Simulation summary

HSE06@PBE gives a neutral Te monovacancy (VTe) (site 1 of 2) in Cd₄SSeTe₂ [Pm] (32-atom supercell) a calculated widest gap near the Fermi level of 1.335 eV and a calculated gap between filled and empty levels of 1.335 eV.

PBEsol+SOC gives a (112̄0) slab of niobium phosphide [P6̄m2] (film thickness 8.2 Å) a work function of 4.11 eV.

DFT-PBEsol predicts that tantalum nitride [P6₃/mmc] has a density of states within about 0.2 eV of the Fermi level of 0.252 states/eV per atom and a mean Fermi velocity of 4.913 10⁵ m/s.

revPBE+D3(BJ) gives a (110) slab of β′-ZnCu (film thickness 10.5 Å) a density of states within about 0.2 eV of the Fermi level of 0.361 states/eV per atom.

PET-OMat-S (machine-learned potential) gives Co₂CaGe₂ [I4/mmm] a formation energy of -0.47 eV/atom.

PET-OMat-S (machine-learned potential) predicts that Al₂Ga₃P₃As₂ [R3m] has a bulk modulus of 71 GPa.

PBE+D3(BJ) gives BiSb5Se3Te6 [Cm] a volume of 29.9 Å³/atom.

DFT-PBE gives a (100) slab of polar orthorhombic hafnium oxide [Pca2₁] (film thickness 7.8 Å) (remark: doubtful: it includes the strain energy of another functional's geometry) a surface energy of 1.20 J/m2.